Computed values

Formula	Symmetry	Method	Remark	Result
trigonal HgGeSe	P3m1	r2SCAN+rVV10	-	energy separation ΔE to the next valence band 1.49 eV
tetragonal BaIn2Sn2	I4/mmm	r2SCAN meta-GGA	-	imaginary dielectric function ε2 (interband only) at 0.5 eV 33; imaginary dielectric function ε2 (interband only) at 0.75 eV 28; imaginary dielectric function ε2 (interband only) at 1 eV 29; imaginary dielectric function ε2 (interband only) at 1.25 eV 26; imaginary dielectric function ε2 (interband only) at 1.5 eV 25; imaginary dielectric function ε2 (interband only) at 2 eV 29
orthorhombic LiTlNpS3	Cmcm	r2SCAN meta-GGA	-	average Bader charge of Li 0.87 e; average Bader charge of Tl 0.66 e; average Bader charge of Np 2.04 e; average Bader charge of S -1.19 e
trigonal Sc2Pd3Ga	P-3m1	r2SCAN meta-GGA	-	bare Drude plasma energy 4.37 eV; lowest of the three principal unscreened plasma energies 4.21 eV; position of the lowest plasmon resonance 12.31 eV; plasmonic figure of merit −ε′/ε″ at 633 nm 0.81; fraction of incident sunlight absorbed by an opaque specimen 39 %; daylight transmission at 10 nm thickness 54 %
tetragonal CaIr2Al2	P4/mbm	r2SCAN meta-GGA	-	zz component of the Ca electric-field-gradient tensor in its principal axis system 9.71 ×10²¹ V/m²; asymmetry parameter of the electric field gradient at Ca 0.00; Ca quadrupolar coupling magnitude 9.58 MHz; highest-frequency Ca NQR line 2.05 MHz; zz component of the Al electric-field-gradient tensor in its principal axis system -1.18 ×10²¹ V/m²; asymmetry parameter of the electric field gradient at Al 0.36
hexagonal Th2CuSi3	P-6m2	r2SCAN meta-GGA	-	ρλ along the worst axis 35.1 ×10⁻¹⁶ Ω m²
monoclinic As6O13	P21/m	r2SCAN shifted to the HSE06 gap	-	RI (long-wavelength limit) 2.08; ε∞ 4.34; 589 nm refractive index 2.14; birefringence in the long-wavelength limit 0.053; optical anisotropy Δn (589 nm) 0.058; Abbe value 27
hexagonal Ti6CP2	P-62m	r2SCAN meta-GGA	-	average Bader charge of Ti 1.04 e; average Bader charge of C -2.09 e; average Bader charge of P -2.08 e
rhombohedral Mg2BiSe	R-3m	r2SCAN meta-GGA	-	mean atomic volume 23.8 Å3/atom
orthorhombic Ca2TaN3	Cmce	r2SCAN meta-GGA	-	ρ 5.37 g/cm^3
monoclinic NpAsS	P21/m	r2SCAN meta-GGA	-	EF-referenced center of mass of the occupied As 4p partial DOS -3.28 eV; electron occupation of the 3p subshell per sulfur atom 4.5; EF-referenced center of mass of the occupied S 3p partial DOS -3.71 eV
orthorhombic Zr11Ni4Zn9	Cmmm	r2SCAN meta-GGA	-	average Bader charge of Zr 1.27 e; average Bader charge of Ni -1.46 e; average Bader charge of Zn -0.90 e
tetragonal La2Rh3AgAs4	P-4m2	r2SCAN meta-GGA	-	imaginary dielectric function ε2 (interband only) at 0.5 eV 50; imaginary dielectric function ε2 (interband only) at 0.75 eV 31; imaginary dielectric function ε2 (interband only) at 1 eV 27; imaginary dielectric function ε2 (interband only) at 1.25 eV 24; imaginary dielectric function ε2 (interband only) at 1.5 eV 18; imaginary dielectric function ε2 (interband only) at 2 eV 9.6
tetragonal La4YAu5	P4/mmm	r2SCAN meta-GGA	-	real part ε1 of the complex permittivity for 633 nm light -4.5; imaginary part of the dielectric constant at a wavelength of 633 nm 16
rhombohedral Mg4Pd5Sn6	R3m	r2SCAN meta-GGA	-	distance between the nearest magnesium and palladium atoms 2.68 Å; distance between the nearest palladium and tin atoms 2.69 Å
HfZrCSb	P63mc	r2SCAN meta-GGA	-	density of states at the Fermi level 0.46 per eV per atom
monoclinic KCu4AsS4	P21	HSE06 hybrid DFT	-	calculated band gap Eg 2.25 eV
Y2NbIr3	P63/mmc	r2SCAN meta-GGA	metallic, and in good metals electrons carry most of the heat	bulk/shear modulus ratio 2.77; longitudinal speed of sound 4.67 km/s; shear sound velocity 2.31 km/s; average sound speed v_avg 2.59 km/s; Debye temperature θD 290 K; minimum lattice thermal conductivity κ_min 0.73 W/m-K
cubic AgNi2S4	Fd-3m	r2SCAN meta-GGA	-	average Bader charge of Ag 0.46 e; average Bader charge of Ni 0.77 e; average Bader charge of S -0.50 e
triclinic Na2B2O4(OH)4·6H2O	P-1	r2SCAN+rVV10	-	mean Na Bader volume 8.1 Å3; mean H Bader volume 1.9 Å3; mean B Bader volume 1.2 Å3; mean O Bader volume 16.3 Å3
monoclinic La3Sc2S7	C2/m	r2SCAN meta-GGA	-	zz component of the Sc electric-field-gradient tensor in its principal axis system -2.55 ×10²¹ V/m²; asymmetry parameter of the electric field gradient at Sc 0.06; Sc quadrupolar coupling magnitude 13.6 MHz; highest-frequency Sc NQR line 2.90 MHz
RbCuHfSe3	P21/m	r2SCAN+rVV10	-	energy separation ΔE to the next valence band 0.33 eV
triclinic LiAcW2O8	P-1	r2SCAN meta-GGA	-	electron occupation of the 6d subshell per actinium atom 1.0; occupied Ac 6d band center relative to the valence band maximum -2.72 eV; electron occupation of the 5f subshell per actinium atom 0.4; occupied Ac 5f band center relative to the valence band maximum -2.05 eV; electron occupation of the 5d subshell per tungsten atom 3.1; occupied W 5d band center relative to the valence band maximum -3.69 eV
monoclinic MnV3(PO4)4	Pm	r2SCAN+U shifted to the HSE06 gap	-	RI (long-wavelength limit) 2.30; ε∞ 5.28; 589 nm refractive index 1.74; birefringence in the long-wavelength limit 0.359; optical anisotropy Δn (589 nm) 0.614; direct absorption onset at α = 1 μm⁻¹ 1.08 eV